Computed values

Crystal; Symmetry; Case; Theory; Remark; Result
2H-MoS2; P63/mmc, no. 194; Cl–C defect pair (ClS–CS), 2H polytype, at the measured lattice, charge -1, atom: Cl with 3 Mo at 2.56 Å, 1 C at 2.81 Å and 8 S at 3.19 to 3.30 Å, part of the defect; HSE06 ΔSCF on r2SCAN geometries; such values missed their lab check, which had only other elements; Cl 2p core-level shift with respect to Cl_S in the +1 charge state -1.83 eV
monoclinic Ga2O3; -; Zn–Cl defect pair (ZnGa–ClO), charge 0, on the O site with 3 Ga at 1.84 to 1.94 Å and the Ga site with 4 O at 1.84 to 1.87 Å, atom: Cl with 2 Ga at 2.34 to 2.35 Å, 1 Zn at 2.35 Å and 5 O at 2.87 to 2.90 Å, part of the defect; HSE06 ΔSCF on r2SCAN geometries; such values missed their lab check, which had only other elements; Cl 2p core-level shift with respect to Cl_O in the +1 charge state -0.75 eV
4H-SiC; -; Cl–Be defect pair (ClC–BeSi), 4H polytype, charge -1, on the Si site with 4 C at 1.88 to 1.89 Å and the C site with 4 Si at 1.88 to 1.90 Å, atom: Cl with 3 Si at 2.20 to 2.64 Å and 1 Be at 2.22 Å, part of the defect; PBEsol ΔSCF on r2SCAN geometries; such values missed their lab check, which had only other elements; Cl 2p core-level shift with respect to Cl_C in the +3 charge state -2.22 eV